Calculated properties

Within hybrid DFT (HSE06), the Sn_Ga–Mn_Ga complex in alpha-GaN (charge 0, spin 5/2, about C1 symmetry, nucleus: Ga with 4 N at 1.90 to 1.98 Å, 3.23 Å from the atom with the most spin, the lower in isotropic coupling's size of 2 such) (remark: the isotropic part lacks core polarization) is found to have a gallium-69 contact hyperfine constant of 8.86 MHz and a dipolar hyperfine coupling T(⁶⁹Ga) (A∥ = A_iso + 2T) of 0.65 MHz.